Q: What does binary-encounter-Bethe (BEB) theory on G0W0 levels//ωB97X-D3(BJ) give for gaseous GaF3(OMe2) (name: (dimethyl ether)trifluorogallium) (remark: not checked against measurements)?
A: The total electron-impact ionization cross section at 15 eV is 0.306 Å², the total electron-impact ionization cross section at 20 eV is 2.52 Å², the total electron-impact ionization cross section at 30 eV is 6.68 Å², the total electron-impact ionization cross section at 50 eV is 11.1 Å², the total electron-impact ionization cross section at 70 eV is 12.8 Å² and the total electron-impact ionization cross section at 100 eV is 13.4 Å².

Task: estimate the binary-encounter-Bethe (BEB) theory on G0W0 levels//ωB97X-D3(BJ) result for gaseous MoSF4 (name: tetrafluorosulfidomolybdenum) (remark: not checked against measurements).
Answer: total electron-impact ionization cross section at 15 eV 0.544 Å², total electron-impact ionization cross section at 20 eV 2.64 Å², total electron-impact ionization cross section at 30 eV 6.40 Å², total electron-impact ionization cross section at 50 eV 10.1 Å², total electron-impact ionization cross section at 70 eV 11.4 Å² and total electron-impact ionization cross section at 100 eV 11.9 Å²

Task: estimate the binary-encounter-Bethe (BEB) theory on Hartree-Fock orbitals with an ωB97M-V threshold result for gaseous SeO3 (name: selenium trioxide) (remark: not checked against measurements).
Answer: total electron-impact ionization cross section at 15 eV 0.0979 Å², total electron-impact ionization cross section at 20 eV 1.03 Å² and total electron-impact ionization cross section at 30 eV 3.07 Å²

Task: estimate the binary-encounter-Bethe (BEB) theory on G0W0 levels//ωB97X-D3(BJ) result for gaseous c-C4H3F5 (name: 1,1,2,2,3-pentafluorocyclobutane) (remark: not checked against measurements).
Answer: total electron-impact ionization cross section at 15 eV 0.286 Å², total electron-impact ionization cross section at 20 eV 1.90 Å², total electron-impact ionization cross section at 30 eV 5.92 Å², total electron-impact ionization cross section at 50 eV 10.4 Å², total electron-impact ionization cross section at 70 eV 12.3 Å² and total electron-impact ionization cross section at 100 eV 13.1 Å²

Q: What does binary-encounter-Bethe (BEB) theory on G0W0 levels//ωB97X-D3(BJ) give for gaseous GeHFCl2 (name: dichlorofluorogermane) (remark: not checked against measurements)?
A: The total electron-impact ionization cross section at 15 eV is 0.894 Å², the total electron-impact ionization cross section at 20 eV is 3.28 Å², the total electron-impact ionization cross section at 30 eV is 6.83 Å², the total electron-impact ionization cross section at 50 eV is 9.87 Å², the total electron-impact ionization cross section at 70 eV is 10.6 Å² and the total electron-impact ionization cross section at 100 eV is 10.4 Å².

Task: estimate the binary-encounter-Bethe (BEB) theory on Hartree-Fock orbitals with an ωB97M-V threshold result for gaseous AgF2 (name: silver difluoride) (remark: not checked against measurements).
Answer: total electron-impact ionization cross section at 15 eV 0.107 Å² and total electron-impact ionization cross section at 20 eV 0.901 Å²

Q: What does binary-encounter-Bethe (BEB) theory on G0W0 levels//ωB97X-D3(BJ) give for gaseous GaHFCl (name: chlorofluorohydridogallium) (remark: not checked against measurements)?
A: The total electron-impact ionization cross section at 15 eV is 0.624 Å², the total electron-impact ionization cross section at 20 eV is 2.25 Å², the total electron-impact ionization cross section at 30 eV is 4.54 Å², the total electron-impact ionization cross section at 50 eV is 6.66 Å², the total electron-impact ionization cross section at 70 eV is 7.30 Å² and the total electron-impact ionization cross section at 100 eV is 7.38 Å².